Computed values

rhombohedral Os3Ir2ZnSi4 (R-3m, #166), compare: mixture; DFT-LDA; calculated Kohn–Sham gap in the local-density approximation (LDA) 0.00 eV
trigonal Ta4Ag3Al4C2 (P-3m1, #164), compare: mixture; DFT-LDA; calculated Kohn–Sham gap in the local-density approximation (LDA) 0.00 eV
Zr2AlN (P63/mmc), compare: mixture; DFT-LDA; calculated Kohn–Sham gap in the local-density approximation (LDA) 0.00 eV
Ta4N5 (I4/m), compare: mixture; DFT-LDA; calculated Kohn–Sham gap in the local-density approximation (LDA) 0.00 eV
cubic Nd3Ru4Ge13 (Pm-3n, #223), compare: mixture; DFT-LDA (remark: 4f levels left out); calculated Kohn–Sham gap in the local-density approximation (LDA) 0.00 eV
hexagonal Na3Pt (P6_3/mmc, #194), compare: elements; DFT-LDA; calculated Kohn–Sham gap in the local-density approximation (LDA) 0.00 eV
cubic TiWMn2 (Fm-3m, #225), compare: elements; DFT-LDA; calculated Kohn–Sham gap in the local-density approximation (LDA) 0.00 eV
orthorhombic Sc2NiGe6 (Cmmm, #65), compare: mixture; DFT-LDA; calculated Kohn–Sham gap in the local-density approximation (LDA) 0.00 eV